Simulation summary

Zn<sub>2</sub>Rh<sub>4</sub>FeSi (P4/mmm, no. 123) was studied in r2SCAN, where its Fe-3d N(E<sub>F</sub>) per eV per Fe atom equals 0.23, its Rh-4d N(E<sub>F</sub>) per eV per Rh atom equals 0.17, its Zn-3d N(E<sub>F</sub>) per eV per Zn atom equals 0.007 and its Si-3p N(E<sub>F</sub>) per eV per Si atom equals 0.091.